First-principles data

compound; space group; case; functional; energy to form one oxygen vacancy in the most reducing (O-poor) limit, with the Fermi level at the centre of the band gap [eV]
BiScO4; P2/c; vacancy on the oxygen sublattice; the study of a defect (r2SCAN, against HSE06's band edges); 1.14
M-type LuTaO4; C2/c; O vacancy; the study of a defect (r2SCAN, against HSE06's band edges); 0.09